Computed values

* CH3Br in Cmc21, #36: rVV10 lowest q = 0 optical phonon frequency ν_opt (minus sign if imaginary) 48.97 cm⁻¹
* Zr2Ta2Ge3 in C2/m, #12: PET-OMAD-S (machine-learned potential) lowest q = 0 optical phonon frequency ν_opt (minus sign if imaginary) 76.38 cm⁻¹
* Mg5STe4 in Imm2, #44: DFT-PBEsol lowest q = 0 optical phonon frequency ν_opt (minus sign if imaginary) 37.74 cm⁻¹
* C12H24MnN6O2S4 in P21/c, at 4 GPa: rVV10 (remark: doubtful: the cell isn't fully relaxed) lowest q = 0 optical phonon frequency ν_opt (minus sign if imaginary) 32.95 cm⁻¹
* C11H15CuCl2N2O2 in P1, #1, P = 2 GPa: rVV10 (remark: doubtful: the cell isn't fully relaxed) lowest q = 0 optical phonon frequency ν_opt (minus sign if imaginary) 50.35 cm⁻¹
* Mg2PbH6 in P-31m, #162: DFT-PBEsol lowest q = 0 optical phonon frequency ν_opt (minus sign if imaginary) 76.65 cm⁻¹
* LiGaGeO4 in I-4, #82: DFT-PBEsol lowest q = 0 optical phonon frequency ν_opt (minus sign if imaginary) 201.4 cm⁻¹
* Y2ScBiS6 in C2/m: SevenNet-0 (machine-learned potential) lowest q = 0 optical phonon frequency ν_opt (minus sign if imaginary) 47.72 cm⁻¹